r2SCAN+rVV10 run on Cs3Se2S in P-62m finished: V/N = 41.7 Å^3/atom
r2SCAN+U+rVV10 run on KMnO2 in C2/m finished: volumetric mass density = 4.09 g/cm³, formation energy with respect to competing phases = -79 meV per atom
r2SCAN+rVV10 run on rhombohedral Rb2Zn(SeO3)2 in R-3m, no. 166 finished: volumetric mass density = 4.76 g/cm³, formation energy with respect to competing phases = -27 meV per atom, cohesive energy = 3.83 eV per atom
DFT-PBE run on monoclinic CrTiF5 in C2/m, no. 12 finished: V/N = 15.0 Å^3/atom
r2SCAN fit to orders, Monte Carlo run on tetragonal Sr2MgIrO6 in I4/m, no. 87, transition: Néel finished: Néel temperature from energy mapping = 99 K
DFT-r2SCAN run on tetragonal MnPt2Zn in P4/mmm, no. 123 finished: largest site-resolved magnetic moment = 4.07 Bohr magnetons, spontaneous magnetization = 0.00 T, absolute spin polarisation at the Fermi level = 0.0 %, energy of the lowest non-ferromagnetic order relative to the ferromagnetic state = -40 meV per magnetic atom
r2SCAN+rVV10 run on K2Mn2CrS4 in Ibam finished: volumetric mass density = 3.03 g/cm³, cohesive energy = 3.95 eV per atom
a learned potential, harmonic, on a structure that the potential relaxed and DFT didn't run on rhombohedral Rb2CuC3 in R3m, no. 160 finished: frequency of the softest zone-centre optic mode with a machine-learning interatomic potential (negative when imaginary) = 25 cm⁻¹, maximum phonon frequency at Γ from a machine-learned interatomic potential (no NAC) = 1982 cm⁻¹, lowest phonon frequency at cell-doubling wavevectors from a machine-learning potential (negative if imaginary) = 9 cm⁻¹, wavenumber of the largest imaginary mode from a machine-learned force field (written as negative, 0 if absent) = 0 cm⁻¹, highest phonon frequency from a machine-learned interatomic potential = 1982 cm⁻¹, first moment of the normalised phonon DOS from a machine-learned potential = 332 cm⁻¹
DFT-r2SCAN run on hexagonal V2Ni3Si in P63/mmc, no. 194, treated as non-magnetic finished: formation energy = -0.37 eV per atom
DFT-HSE06 run on tetragonal SnClF3 in P4/nmm, no. 129 finished: calculated band gap Eg = 3.95 eV
DFT-PBE run on cubic Cs7GdO5 in F-43m, no. 216 finished: V/N = 42.3 Å^3/atom
DFT-r2SCAN run on cubic Rb2MnCl6 in Fm-3m, no. 225 finished: r²SCAN-calculated μ_0M_s = 0.00 T